Computed values

| Formula | Space group | Case | Method | Calculated bandgap energy [eV] |
|---|---|---|---|---|
| orthorhombic Mg3SSeTe2Zn | Pmm2 | m/n superlattice, m = 1, n = 1 | DFT-PBEsol | 1.39 |